DFT results

According to PBEsol, AgCoCu₅ (R3m) has an energy of formation of 0.13 eV per atom.